Simulation summary

Crystal, Space group, Theory, Harmonic mean of the directional hole effective masses [m₀]
CaSn2ZnO4, P4mm, rVV10, 1.068